Calculated properties

α-AlF3(01-12) at its sixfold site, reaction Al(hfac)2* + F* → Al vacancy + AlF(hfac)2(g) at a top Al atom (originally bonded to 6 F), 1.92 nm² cell | HSE06-D3(BJ)//r2SCAN+rVV10 (remark: not checked against measurements; a state may be metastable) | desorption energy of the volatile etch product: 4.74 eV
surface-fluorinated monoclinic HfO2(-111) (F coverage: 18.3 atoms/nm²), reaction Hf(TMEDA)* + 4 F* → Hf vacancy + HfF4(TMEDA)(g) (TMEDA = tetramethylethylenediamine) at a top Hf atom (originally bonded to 6 F; already out on the surface, 6.3 Å from its lattice site), reconstructed surface, 1.31 nm² cell | HSE06-D3(BJ)//r2SCAN+rVV10 (remark: not checked against measurements; the surface has many rebuilt forms, and lower ones may exist; the surface is metastable, as it has a lower form) | desorption energy of the volatile etch product: 3.27 eV